Computed values

formula & space group & system & method & remark & result \\
\hline
amorphous InGaZnO4 with 6.9 OH per nm² & - & band of the antisymmetric Mo-O stretch of O bonded to Ga and Mo (mixed with the Ga-O stretch of O bonded to Ga and Mo; one mode per cell) at the reacting site after the step O-H* + O-MoO2Cl* → (O)2MoO2* + HCl (earlier: MoO2Cl2 binds at O-H and loses Cl as HCl), 1.2 nm² cell & DFT-PBEsol & not checked against measurements; one small patch, and a learned potential made the glass; the product may have lower forms; rough, from few k-points & infrared band strength per cell, summed over the two in-plane axes 630 km/mol \\
reaction Cu(hfac)2* + O* → Cu(hfac)* + CF3C(O)2CHC(CF3)O* on Cu(111) & - & hfac: hexafluoroacetylacetonate & RPBE//rev-vdW-DF2 & this method puts whole depositions too far uphill & surface reaction energy ΔE, each adsorbate in its own cell 0.17 eV \\
AlCl₂* on AlCl-precovered Rh(111), 9.9 AlCl nm⁻² & - & cell cross-section 1.01 nm^2 & rev-vdW-DF2 & an adsorbed state may be short-lived & q_Bader(ads) 0.82 e; adsorbate-induced work function change 0.24 eV; highest unscaled harmonic adsorbate frequency ω_max 580 1/cm \\
h-BN & P63/mmc & N on B's site, net spin 1 μB at charge +1 and 0 μB at charge 0 & HISS & such values missed their lab check & vertical transition energy for radiative electron capture, initial charge state +1 2.95 eV; optical ionization energy (vertical) for electron detrapping from charge 0 4.93 eV; vertical emission energy for radiative hole capture at charge state 0 1.33 eV; vertical photoionization energy for hole emission from charge state +1 3.31 eV \\
alpha-Si3N4 & P31c & Ti on Si's site, on the 6c site with 4 N neighbours at a mean 1.74 Å, in the growth that favours it most, with chemical potentials relative to the elements of -2.87 eV for Ti and -1.6 eV for Si & r2SCAN with HSE06 band edges & an unsure finite-size correction; not checked against measurements & E_f(q = -3, EF = E_VBM) 17.14 eV \\
gas-phase reaction RuCl₂(CO)₃ + HCOOH → Ru(HCOO)Cl(CO)₃ + HCl & - & - & r2SCAN-D4//ωB97X-D3(BJ) & the same calculation in ωB97M-V missed its lab check on transition metals' reaction enthalpies & enthalpy of reaction at 298 K -43.9 kJ mol⁻¹ \\
(101)-oriented alpha-cristobalite SiO₂ with a silanol number of 4.9 OH/nm2 (all single silanols) & - & reaction O-Si(SiCl3)Cl(OH)* + H2O → O-Si(SiCl3)(OH)2* + HCl (co-reactant's ligand exchange; following O-H* + Si2Cl6 → O-Si(SiCl3)Cl2* + HCl and then O-Si(SiCl3)Cl2* + H2O → O-Si(SiCl3)Cl(OH)* + HCl; the grafted Si is bonded to one O of the surface; SiCl3 = trichlorosilyl), slab area 1.63 nm² per cell & r2SCAN+rVV10 & - & length of the newly formed Si–O bond in the product 1.64 angstrom; length of the newly formed H–O bond in the product 0.98 angstrom \\
4H-SiC & P63mc & Be on Si's site next to Cl on C's site, 4H polytype, charge 0, spin 1/2, on the hexagonal site of C and the quasi-cubic site of Si, about C1 symmetry, nucleus: Si with 4 C at 1.88 to 1.89 Å and 1 Si at 2.63 Å, 2.63 Å from the atom with the most spin & PBEsol on HSE06 geometries & - & atomic spin population (Voronoi partitioning) 0.052 electrons \\
substitutional aluminum (Al_Ga) near the interface in an amorphous Al₂O₃-on-InGaZnO₄ stack, both layers amorphous & - & 2.2 Å deep in the a-InGaZnO₄ layer measured from interface 1, bonded to 5 O & DFT-HSE06 & one site in one model; a metastable level; includes a wider rearrangement of the stack; this method missed its lab check & trap energy ET − EV for the +1/0 transition, with respect to the a-InGaZnO₄ valence band 0.89 eV; depth of the (+1/0) defect level below the conduction band edge of amorphous InGaZnO₄ 1.73 eV; trap energy ET − EV for the +1/0 transition, with respect to the a-Al₂O₃ valence band 0.48 eV; depth of the (+1/0) defect level below the conduction band edge of amorphous Al₂O₃ 4.96 eV \\
a-InGaZnO (In:Ga:Zn = 3:1:1) & - & In atom (with a share of the trapped electrons; neighbours O at 2.07, 2.27, 2.30 and 2.46 Å; nearest metal Zn at 2.55 Å; 1.92 Å from the defect) at an O vacancy holding one H (charge -1; as H on metal; the missing O was bonded to 2 In and 2 Zn; nearest metals Zn at 1.7 Å, In at 1.9 Å, Zn at 2.2 Å, In at 2.4 Å and Zn at 3.3 Å) & DFT-r2SCAN & such values missed their lab check, which had only other elements; a learned potential made the glass; it may ionize in a larger cell; metals trap two of the electrons, and in HSE06 such forms are almost never as stable as charge +1 & quadrupole coupling constant C_Q of ¹¹⁵In -458 MHz; asymmetry parameter η of the electric field gradient tensor 0.45 \\
Si on C's site near the interface of SiO2 on the polar faces of 4H-SiC (model 3) & - & 5.8 Å into the 4H-SiC from interface 2, the C face, (000-1), of 4H-SiC against SiO2, at a site bonded to 4 Si & DFT-HSE06 & one site in one model & net magnetic moment (spin only) in charge state 0 0.00 μB; nearest-neighbour distance of the Si atom (Si–Si), q = 0 2.139 angstrom; IAO partial charge on Si (charge state 0) -0.25 e \\
α-Al2O3 & R-3c & Cl on O's site next to Cl on O's site, in its lowest form at each charge & DFT-r2SCAN & not checked against measurements & ε(+2/0) − Ev 6.33 eV; d(ET − EV)/dp, +2/0 level 21 meV/GPa; linear pressure coefficient of E_CBM − ε(+2/0) 29 meV/GPa \\
the aqueous reaction HF + SiF3(SiH2F) → SiH3F + SiF4 & - & undissociated molecules at 1 mol/L in pure water, no explicit solvent & ωB97M-V/C-PCM//B3LYP-D4 & checked against only a few measurements & Gibbs free energy of reaction at 25 °C -150.5 kJ mol⁻¹ \\
gas-phase protolysis Pt(MeCp)(CH3)3 + CH3SH → Pt(CH3S)(MeCp)(CH3)2 + CH4 & - & - & ωB97X-D3(BJ) & - & entropy of activation at 298 K and 1 bar (singlet pathway, from separated reactants) -174.3 J/(mol K); ZPE correction to the singlet barrier height measured from the isolated reactants -4.2 kJ mol⁻¹ \\
Ti(CH₃)₂Cl₂ + Al(CH₃)₃ → Ti(CH₃)₃Cl + Al(CH₃)₂Cl (gas-phase ligand exchange) & - & - & transition-state theory with Eckart tunneling on ωB97M-V//ωB97X-D3(BJ) & not checked against measurements; a lower saddle may exist; overstated, as the saddle lies below the reactants & log10 rate constant (cm3 molecule-1 s-1, 100 °C, high-P limit) -12.1; log10 rate constant (cm3 molecule-1 s-1, 200 °C, high-P limit) -12.7; log10 rate constant (cm3 molecule-1 s-1, 300 °C, high-P limit) -13.1; log10 rate constant (cm3 molecule-1 s-1, 400 °C, high-P limit) -13.3 \\
OH-terminated m-HfO₂(-111) (terminal OH: 2.3 nm⁻², bridging OH: 2.3 nm⁻²) & - & C atom (in C3H8AlO2; bonded to 3 H and C; one of 2 alike) of the adsorbed product of the step O-AlMe(OiPr)* + H2O → O-Al(OH)(OiPr)* + CH4 (earlier: AlMe2(OiPr) monomer binds at O-H and loses Me as CH4), surface coverage 0.76 nm⁻² & HSE06 ΔSCF on r2SCAN+rVV10 geometries & its lab check passed, but had no case like this; the product may have lower forms & EB(C 1s) (adsorbate-free surface E_vac = 0, calibrated to one experimental line) 289.80 eV \\